Computed values

With r2SCAN shifted to the HSE06 gap, we obtain for LiScGe2O6 [P21/c] an onset of direct absorption at 1 per μm of 5.93 eV, a calculated onset above band gap of 0.24 eV, an onset of direct absorption at 10 per μm of 6.51 eV, a direct absorption at 589 nm of 0.00 per μm and an efficiency of an ideal solar cell 0.5 μm thick by direct absorption of 0.0 %.
With r2SCAN shifted to the HSE06 gap, we obtain for LiPdGaF6 [P-31c] an onset of direct absorption at 1 per μm of 4.40 eV, a calculated onset above band gap of 0.01 eV, an onset of direct absorption at 10 per μm of 4.40 eV, a direct absorption at 589 nm of 0.00 per μm and an efficiency of an ideal solar cell 0.5 μm thick by direct absorption of 0.0 %.